Simulation summary

BaCu$_{4}$S$_{4}$ (I4/m) by r2SCAN+rVV10 => bulk modulus 81 GPa
LiSrSbS$_{3}$ (P2$_{1}$/c) by DFT-r2SCAN => bulk modulus 31 GPa
InSb$_{2}$S$_{3}$ (P$\bar{3}$m1) by r2SCAN+rVV10 => bulk modulus 32 GPa
barium magnesium fluoride (Cmc2$_{1}$) by DFT-r2SCAN => bulk modulus 61 GPa [experimental value: bulk modulus = 60.65 GPa (orthorhombic, 293 K, adiabatic, Hill average of single-crystal constants, ultrasonic pulse)]
1T-titanium diselenide by r2SCAN+D4 => bulk modulus 34 GPa
Li$_{3}$Pd$_{4}$Cu$_{2}$ (P$\bar{3}$m1) by DFT-r2SCAN => bulk modulus 105 GPa
Sm$_{2}$SiO$_{4}$Se (Pbcm) by DFT-r2SCAN => bulk modulus 115 GPa
Ca$_{2}$LaZn (I4/mmm) by r2SCAN+rVV10 => bulk modulus 28 GPa
silicon monosulfide (Cmcm) by DFT-r2SCAN => bulk modulus 23 GPa
Cu$_{2}$FeO$_{2}$(BO$_{3}$) (P2$_{1}$/c) by r2SCAN+U => bulk modulus 152 GPa
Cd$_{3}$Te$_{2}$Se (Cc) by DFT-r2SCAN => bulk modulus 44 GPa
V$_{5}$S$_{4}$ (I4/m) by DFT-PBEsol => bulk modulus 152 GPa